First-principles data

triclinic Co₂NiIr₂Al₅ in P1̄, no. 2, chemically ordered, C2/m; HSEsol; density of states within about 0.4 eV of the Fermi level 0.212 states/eV per atom; spin polarisation near the Fermi level 22.32 %; largest spin moment on one atom 1.373 μB
orthorhombic FeSnPb in Ima2, no. 46, spin-restricted; rMS-RPBEl (remark: doubtful: it includes the strain energy of another functional's geometry); energy relative to the ferromagnetic start 641.0 meV per Fe atom
tetragonal PbGeSi₄N₈ in I4̄, no. 82, [100]–[001] shear strain: +3%; HSE06; calculated smallest direct gap 3.536 eV; energy relative to the unstrained cell 4.902 meV/atom; shear stress 4.777 GPa
Nb12InAl3 in Pmmm, -1.5% uniaxial strain along [010]; PBEsol; density of states within about 0.4 eV of the Fermi level 1.212 states/eV per atom; energy relative to the unstrained cell 2.404 meV/atom; uniaxial stress, positive in tension -2.672 GPa
tetragonal Ti₅Mo₄Co in P4/mmm, no. 123; r2SCAN; magnetic moment 0.0 μB/atom
GaAl2N2As in P3m1, +1.5% biaxial strain in the (10-10) plane; HSE12s; calculated band gap 0.0 eV
monoclinic GeWS₂Se₂ in C2/m, no. 12; r²SCAN+rVV10; density 6.201 g/cm³; mean distance to the nearest neighbour 2.462 Å; lattice constant a 13.15 Å; lattice constant b 3.426 Å; lattice constant c 6.358 Å; β of the conventional cell 116.5 °
tetragonal Ni₅Al in P4/mmm, no. 123; HSE06 (remark: doubtful: the cell isn't fully relaxed); density of states within about 0.2 eV of the Fermi level 0.298 states/eV per atom; spin polarisation near the Fermi level -18.66 %; largest spin moment on one atom 0.882 μB
monoclinic ScCoTiSi₂ in C2/m, no. 12; PBEsol; volume 15 Å³/atom
C10H8BrN3O2 in P21/m; rVV10 (remark: doubtful: the k-points may have missed a band edge, or a crossing of bands); hole mass (harmonic mean over directions) 4.748 m_e
trigonal TaTi₄S₇Se₃ in P3m1, no. 156; r²SCAN+D3(BJ); formation energy -1.4 eV/atom
rhombohedral In₃GaAsSb₃ in R3m, no. 160, +1.6% (101̄0) biaxial strain, out-of-plane dimension fixed; PET-OMat-S (machine-learned potential); energy relative to the unstrained cell 4.755 meV/atom; mean in-plane stress, positive in tension 1.414 GPa
zircon gadolinium orthovanadate, +0.5% strain applied along the [110] axis; r2SCAN; magnetic moment 1.2 μB/atom
monoclinic KH₂PO₃Te in Cm, no. 8; WC; volume 16 Å³/atom
SnTe2 in P63mc; vdW-DF3-opt2 (remark: doubtful); density of states within about 0.2 eV of the Fermi level 0.589 states/eV per atom
monoclinic Sr₂Mg₂ZnAu₃In₄ in Cm, no. 8; SevenNet-l3i5 (machine-learned potential); volume 24 Å³/atom
orthorhombic Fe₂Ni₅Pd₅ in Pmmm, no. 47, Pmmm site ordering, fraction of unlike pairs = 67%; PET-OMat-S (machine-learned potential); formation energy 0.0 eV/atom
tetragonal AgYF₄ in P4/mmm, no. 123, using the AgSbF₄ cell parameters; PBEsol; onset of strong absorption (10 per μm) 5.532 eV; reflectance at 589 nm 6.260 %; refractive index at 589 nm 1.667; extinction coefficient at 589 nm 0.000; refractive index at 193 nm 1.880; extinction coefficient at 193 nm 0.281
tetragonal Ti₂Fe₂Ir₂SnAl in P4̄m2, no. 115, -1% strain applied along the [110] axis; SCAN+rVV10; density of states within about 0.2 eV of the Fermi level 0.276 states/eV per atom; spin polarisation near the Fermi level 95.81 %; largest spin moment on one atom 0.913 μB
hexagonal BaP in P6̄m2, no. 187; r²SCAN+D3(BJ); calculated band gap 0.7 eV
Tl2BiO5 in C2/c, -2.25% uniaxial strain along [100]; LDA; density of states within about 0.4 eV of the Fermi level 0.209 states/eV per atom
TiFe3Cd2 in P4/mmm; r2SCAN (remark: doubtful); magnetic moment 1.1 μB/atom
alpha-nickel sulphide, -1.5% biaxial strain parallel to (0001); LDA; density of states within about 0.2 eV of the Fermi level 0.592 states/eV per atom; mean Fermi velocity 3.759 10⁵ m/s; energy relative to the unstrained cell 4.740 meV/atom; mean in-plane stress, positive in tension -4.155 GPa
tetragonal NaCu₂VS₄ in P4̄2m, no. 111, -1.2% strain applied along the [110] axis; PBEsol; volume 24 Å³/atom